{"compound": "Re3Ir", "space_group": "No. 221", "system": "-1% (001) biaxial strain", "method": "SCAN", "density of states within about 0.2 eV of the Fermi energy [states/eV per atom]": 0.650, "Fermi-surface average of vF [10⁵ m/s]": 6.178, "total energy per atom referenced to zero strain [meV per atom]": 5.529, "mean biaxial stress (tension positive) [GPa]": -6.529}
{"compound": "GaSCl", "space_group": "No. 160", "method": "HSE06+D3", "computed minimum direct band gap [eV]": 3.930}